DFT results

With r2SCAN, we obtain for Hf4IrPt3 (Pmm2) a σ_abs/V for a small spherical nanoparticle in water at λ = 400–700 nm of 15 μm²/μm³ and a σ_abs/V for a small spherical nanoparticle in water at λ = 700–1350 nm of 5.8 μm²/μm³.